## CuTiGe₂ in P4/nmm, No. 129, (112)-oriented surface
RPBE results
DFT-RPBE adsorption energy Ead of molecularly adsorbed NH₃: -0.79 eV